DFT results

Within rev-vdW-DF2, TaCl5 on unpassivated, bare Mo(110) (coverage 0.89 per nm², intact) (remark: at best metastable, as a reacted form is lower in r2SCAN+rVV10) is found to have a shortest bond from adsorbate Ta to surface Mo of 2.69 Å.